Calculated properties

Formula  Symmetry  Functional  Lowest optical-branch frequency at the BZ center (negative for an imaginary mode) [cm^-1]
GeSi3  P21/m  r2SCAN meta-GGA  78.66